Computed values

K4HF3 (space group Pm-3m, No. 221); GGA-PBEsol; elastic stiffness coefficient c44 12.80 GPa; Hill-averaged Poisson ratio 0.256; longitudinal acoustic velocity (polycrystalline average) 4.653 km s⁻¹; speed of sound (shear waves, polycrystal) 2.665 km s⁻¹; Θ_D (elastic) 329.1 K